DFT results

Within optB88-vdW//rev-vdW-DF2, Ti(NH)I₃* dissociation to Ti(NH)I₂* + I* on the TiN(100) surface exposing both N and Ti (remark: this method puts whole depositions too far uphill) is found to have a reaction energy (each species adsorbed separately) of 0.32 eV.

Within RPBE//r2SCAN+rVV10, the reaction H* + H* → H2(g) (recombinative desorption) at the two atoms of one dimer (Si-H and Si-H) on otherwise clean 2×1-reconstructed Si(001) under an in-plane strain of +1.5% (surface cell area 2.44 nm²) (remark: not checked against measurements) is found to have a reaction energy (to the separated products) of 1.70 eV, a reaction energy (to the adsorbed products, before desorption) of 1.72 eV and a desorption energy of the gaseous product of -0.02 eV.

the loss of one I atom from adsorbed CH₃CHI to the Cu(111) surface, leaving CH₃CH* and I* was studied in r2SCAN+rVV10//rev-vdW-DF2 (remark: not checked against measurements), where its reaction energy (each species adsorbed separately) equals -0.92 eV.

the reaction CH3CH2CH* → CH3CH2C* + H* on Al-terminated Al3Ta(110) was studied in rev-vdW-DF2 (remark: not checked against measurements), where its reaction energy (each species adsorbed separately) equals 0.55 eV.

Within r2SCAN+rVV10, the reaction EtSH → C2H5S* + H* (EtSH = ethanethiol) on clean Ru(0001) (1.01 nm² surface unit cell) (remark: not checked against measurements) is found to have a reaction energy (from the separated reactants to the adsorbed products) of -3.37 eV.

The reaction EtOH → C2H5O* + H* (by C-H scission; EtOH = ethanol) on clean Co(0001) (0.84 nm² surface unit cell) was studied in RPBE//r2SCAN+rVV10 (remark: not checked against measurements), where its reaction energy (from the separated reactants to the adsorbed products) equals 0.66 eV.

the surface reaction MoO₂Cl₂(ads) + SiCl₃(ads) → MoO₂Cl(ads) + SiCl₄(ads) on Si-terminated tetragonal MoSi₂(112) was studied in RPBE//rev-vdW-DF2 (remark: this method puts whole depositions too far uphill; the surface itself rearranges), where its reaction energy (each species adsorbed separately) equals 0.01 eV.

Within r2SCAN+rVV10//rev-vdW-DF2, the reaction Ni(CH2CHCH)(Cp)* → Ni(Cp)* + CH2CHCH* on Ni/Si-terminated NiSi(111) (remark: this method puts whole depositions too far uphill) is found to have a reaction energy (each species adsorbed separately) of -0.81 eV.

Within optB88-vdW//rev-vdW-DF2, Rh(cyclo-CCHCHCHCH)* → Rh* + cyclo-CCHCHCHCH* on Rh(111) (remark: this method puts whole depositions too far uphill) is found to have a reaction energy (each species adsorbed separately) of 0.81 eV.

Within RPBE//rev-vdW-DF2, the reaction Ni(CH3CH(CH2)NC(CH3)NCH(CH3)CH3)(iPr-amd)* → Ni(iPr-amd)* + CH3CH(CH2)NC(CH3)NCH(CH3)CH3* on Al/Ni-terminated NiAl(110) (iPr-amd: N,N'-diisopropylacetamidinate) (remark: this method puts whole depositions too far uphill) is found to have a reaction energy (each species adsorbed separately) of -1.05 eV.

The reaction Si-C + NH3 → Si-NH2 + H-C of one molecule with one Si-C bond in CH₂-bridged OSG (SiCOH) with CH₂ at 25% of the bridging sites (modeled as Si₃₂C₁₆O₄₈H₃₂) (average of 3 typical bonds) was studied in PBE0-D3(BJ) on r2SCAN+rVV10 geometries (remark: the same calculation in r2SCAN+rVV10 missed its lab check on reaction energies; the glass is a bond-switching model), where its reaction energy (from the free gas and the empty glass, negative if favourable) equals 0.26 eV.

Within HSE06-D3(BJ)//r2SCAN+rVV10 with a CCSD(T) cluster correction, the reaction CH3* + H* → CH4(g) (recombinative desorption) at two neighbouring rebonded atoms at a step's foot (Si-CH3 and Ge-H) on stepped Si(001)-(2×1) with rebonded SB steps, Cl-terminated except at the reaction site (surface cell area 4.73 nm²) (remark: not checked against measurements) is found to have a reaction energy (to the adsorbed products, before desorption) of 1.81 eV.